Computed values

[PBEsol+D3(BJ)] (010)-oriented ordered In0.25Ga0.25Al0.5P0.5Sb0.5 surface in Cm, #8, 10.4 Å film: valence band maximum below the vacuum level = 4.6 eV
[r2SCAN+SOC] Zr4Hf3CN6 in P1, #1, V(Zr)× defect (site 2 of 4), 28-atom cell: electronic density of states near the Fermi level (within about 0.4 eV) = 0.249 states/eV per atom
[r²SCAN] Sc5SbSe4 in C2/m: lattice parameter a = 6.805 Å, unit-cell parameter b = 19.61 Å, lattice parameter c = 3.918 Å
[HISS] Pd5YCaSi2 in P4/mmm, #123: electronic density of states near the Fermi level (within about 0.4 eV) = 0.359 states/eV per atom
[MS1] (0001)-oriented hexagonal LaH3O3 surface in P63/m, #176, 5.7 Å film: electron affinity χ = 1.1 eV
[PET-OMAD-S (machine-learned potential)] (10-10)-oriented GaIn2AgSc4 surface in R-3m, #166, 5.6 Å film: γ_surf = 1.2 J m-2
[GAM] ZnFe4Ta in F-43m, #216: electronic density of states near the Fermi level (within about 0.4 eV) = 0.880 states/eV per atom, spin polarization P close to the Fermi level = -36.21 %, largest local spin magnetic moment μ_spin = 2.323 μ_B
[GGA-PBEsol] (11-20)-oriented Y3C2 surface in R-3m, #166, 9.0 Å film: electronic density of states near the Fermi level (within about 0.2 eV) = 0.447 states/eV per atom